PET-OMat-S+D3(BJ) (machine-learned potential) run on BeMgSn2P4 (I-42m) (remark: without LO-TO splitting) finished: highest zone-center phonon frequency = 573 cm⁻¹
SevenNet-0 (machine-learned potential) run on In2Ga2AsP3 (R3m), at a pressure of 0.5 GPa (remark: without LO-TO splitting) finished: highest zone-center phonon frequency = 409 cm⁻¹
PET-OMAD-S (machine-learned potential) run on Na2PbSnCl6 (R3) (remark: without LO-TO splitting) finished: highest zone-center phonon frequency = 222 cm⁻¹
PET-OMat-S (machine-learned potential) run on Ni6InSb (P-6m2) (remark: without LO-TO splitting) finished: highest zone-center phonon frequency = 261 cm⁻¹
SevenNet-0 (machine-learned potential) run on Ta2WCo (Fm-3m), cell parameters taken from Ta2WRu (remark: without LO-TO splitting) finished: highest zone-center phonon frequency = 103 cm⁻¹
HISS run on La2AlCd (P4/mmm) (remark: without LO-TO splitting) finished: highest zone-center phonon frequency = 213 cm⁻¹
GGA-PBEsol run on Nb5Ru (Cmmm) (remark: without LO-TO splitting) finished: highest zone-center phonon frequency = 256 cm⁻¹
r²SCAN run on Hg4ZnSe5 (R3m) (remark: without LO-TO splitting) finished: highest zone-center phonon frequency = 215 cm⁻¹
r²SCAN run on AuBr3 (R-3m) (remark: without LO-TO splitting) finished: highest zone-center phonon frequency = 161 cm⁻¹
HSE12s run on Ga5PAs2Sb2 (Imm2) (remark: without LO-TO splitting) finished: highest zone-center phonon frequency = 345 cm⁻¹
GGA-PBEsol run on SrCaPt3Zn (R3m), at a pressure of 10 GPa (remark: without LO-TO splitting) finished: highest zone-center phonon frequency = 273 cm⁻¹
HSE run on NbRuNiAl (I-4m2), at a pressure of 2 GPa (remark: without LO-TO splitting) finished: highest zone-center phonon frequency = 347 cm⁻¹
GGA-PBEsol run on NaSbO2 (C2/c) (remark: doubtful: it relaxed to a cell whose proportions differ from the given one's by over 8%; without LO-TO splitting) finished: highest zone-center phonon frequency = 571 cm⁻¹
r²SCAN run on Hf2ZrRh (P4/mmm), +0.8% uniaxial strain along [110] (remark: without LO-TO splitting) finished: highest zone-center phonon frequency = 185 cm⁻¹
HISS run on CaMnF6 (R-3), +1.5% (0001) biaxial strain (remark: without LO-TO splitting) finished: highest zone-center phonon frequency = 679 cm⁻¹
PET-OMat-S (machine-learned potential) run on BaMnGe (P4/nmm) (remark: without LO-TO splitting) finished: highest zone-center phonon frequency = 241 cm⁻¹
r²SCAN run on Ir3Ga2Al (P4/mmm), +1.5% biaxial strain parallel to (001), zero out-of-plane strain (remark: without LO-TO splitting) finished: highest zone-center phonon frequency = 353 cm⁻¹
GGA-PBEsol run on ZnMoN2 (P63/mmc) (remark: without LO-TO splitting) finished: highest zone-center phonon frequency = 724 cm⁻¹
r²SCAN run on Cs2OsO2F4 (C2/m) (remark: without LO-TO splitting) finished: highest zone-center phonon frequency = 948 cm⁻¹
GGA-PBEsol run on Hf2CSn MAX phase (P63/mmc), +2.25% shear strain between [1-100] and [0001] (remark: without LO-TO splitting) finished: highest zone-center phonon frequency = 604 cm⁻¹
r²SCAN run on Al4P3Sb (I-42m) (remark: without LO-TO splitting) finished: highest zone-center phonon frequency = 427 cm⁻¹
GGA-PBEsol run on CsKTe (P42/mmc) (remark: without LO-TO splitting) finished: highest zone-center phonon frequency = 107 cm⁻¹
rVV10 run on SnSTe (C2/m), +0.8% biaxial strain in the (100) plane (remark: without LO-TO splitting) finished: highest zone-center phonon frequency = 249 cm⁻¹
GGA-PBEsol run on AgHg2GaSe4 (I-42m) (remark: without LO-TO splitting) finished: highest zone-center phonon frequency = 229 cm⁻¹